First-principles data

Ca₂HfS₄ in I4/mmm, tetragonal; DFT-PBEsol (remark: without LO-TO splitting); ω_max(Γ): 414 cm⁻¹
NbPd4 in I4/m; DFT-PBEsol (remark: without LO-TO splitting); ω_max(Γ): 203 cm⁻¹
Co₄PdPt₃ in I4/mmm, tetragonal; DFT (LDA); electronic density of states near the Fermi level (within about 0.2 eV): 1.233 states/eV per atom; spin polarization near the Fermi level: -63.60 %; largest on-site spin moment: 1.797 μ_B
PbSi2Ge3 in Imm2, on the lattice of SnSi2Ge3; DFT (LDA); electronic density of states near the Fermi level (within about 0.2 eV): 0.065 states/eV per atom
L11 PdAg in R3̄m, rhombohedral; DFT-r2SCAN; ab-plane electron-phonon resistivity at 300 K: 3.455 μΩ cm; phonon contribution to the c-axis resistivity at 300 K: 2.209 μΩ cm; electron-phonon coupling strength λ: 0.144; average distance an electron travels between collisions at 300 K: 46.94 nm
Cs₂BaMgI₂Br₄ in I4/mmm, tetragonal; SG4; effective mass of electrons: 0.31 m_e
Ca₂OsO₆ in P3̄, trigonal; DFT-PBEsol; average volume per atom: 11.5 A^3/atom
Sc₂TiCu₃ in Cmmm, orthorhombic; DFT-r2SCAN; mass per unit volume: 5.654 g cm⁻³; ⟨d_NN⟩: 2.693 Å; lattice parameter along the a axis: 4.509 Å; lattice parameter b: 13.52 Å; lattice parameter c: 3.166 Å; mean first-shell distance at the Cu site: 2.890 Å
AgScSnO₄ in I4̄, tetragonal; rVV10; heat of formation: -1.86 eV atom⁻¹
AgAlO₂ in P6₃/mmc, hexagonal, biaxial ε_∥ = +1%, (0001) plane; DFT-r2SCAN; strain energy per atom: 2.413 meV per atom; mean in-plane stress (negative in compression): 3.749 GPa
Ca4Au4As3P in Cm; DFT-r2SCAN (remark: doubtful); heat of formation: -1.00 eV atom⁻¹
Cu₃AgBr₄Cl₄ in C2/m, monoclinic; HSE06+D3(BJ) (remark: doubtful); enthalpy of mixing ΔH_mix from the P2/m end members AgBrCl and CuBrCl: -8.952 meV per atom
rock salt PbTe, +2.25% axial strain in the [110] direction; DFT (LDA); strain energy per atom: 2.582 meV per atom; uniaxial stress σ (positive in tension): 1.139 GPa
Mg₄STe₂Se in Pm, monoclinic; vdW-DF-C09; calculated bandgap energy: 1.65 eV
CaRuO₄F in C2/m, monoclinic; HISS; largest on-site spin moment: 0.457 μ_B
MgZnSn₂Sb₄ in I4̄, tetragonal, P = 4.5 GPa; DFT-r2SCAN (remark: without LO-TO splitting); ω_max(Γ): 309 cm⁻¹
Rb₃AgTe in P6₃/m, hexagonal; DFT-HSE06; average volume per atom: 45.8 A^3/atom
TiReSi in P-62m; DFT (LDA); heat of formation: -0.78 eV atom⁻¹
hexagonal TaSi₂, P = 10 GPa; SevenNet-0 (machine-learned potential); min. optical phonon freq. at Γ (imag. as negative): 88.47 cm⁻¹
ScIn₂AlN₄ in Amm2, orthorhombic, P = 4 GPa; DFT-r2SCAN; d_max from Sc to its first coordination shell: 2.093 Å; volume strain ε_V: -2.440 %
FeAu₇ in Fm3̄m, cubic; r2SCAN+rVV10 (remark: not the ground state); average volume per atom: 16.8 A^3/atom
Cr₂GaC in C2/m, monoclinic; DFT-r2SCAN; lattice parameter along the a axis: 5.065 Å; lattice parameter b: 2.925 Å; lattice parameter c: 6.574 Å; mass per unit volume: 6.551 g cm⁻³; ⟨d_NN⟩: 2.178 Å; ∠(a, c) of the conventional cell: 104.8 degrees [expt.: Cr2GaC (P63/mmc): density = 6.81 g/cm³ (theoretical density from lattice parameters)]
RhPt4Al5 in P4/m; DFT-PBEsol (remark: without LO-TO splitting); ω_max(Γ): 356 cm⁻¹
WAl in P6̄m2, hexagonal, using the TiAl cell parameters; DFT-r2SCAN; electronic density of states near the Fermi level (within about 0.2 eV): 0.566 states/eV per atom; Fermi-surface average of v_F: 6.557 10⁵ m/s